the BaLaCuS3 (010) surface [No. 11] (slab thickness = 8.1 Å) was studied in r²SCAN, where its γ_surf equals 0.73 J/m^2.